DFT results

Compound, Space group, Functional, "Electrons per atom (filled shells, V 3d)", "Band centre from the valence band top (filled shells, V 3d) [eV]", "Electrons per atom (filled shells, F 2p)", "Band centre from the valence band top (filled shells, F 2p) [eV]"
VF₂ (vanadium fluoride), P4₂/mnm, r2SCAN+U, 3.4, -1.04, 5.7, -6.83